Simulation summary

F interstitial at the C49-TiSi2(131)/Si(111) interface, 1.3×10¹⁴/cm² | r2SCAN meta-GGA (remark: another sort of site lies lower; a lone dopant may differ; an idealized interface; this method failed its lab check) | interstitial energy in the silicon interior with respect to the main interface site: 1.50 eV | energy of an interstitial at the interface relative to the main interface site: 0.00 eV | substitutional site energy on the Si site at the interface, relative to the main interface site: -0.15 eV | interstitial impurity energy in bulk C49-TiSi2 relative to the main interface site: 3.67 eV | substitutional impurity energy on the Si site in bulk C49-TiSi2, relative to the main interface site: 1.98 eV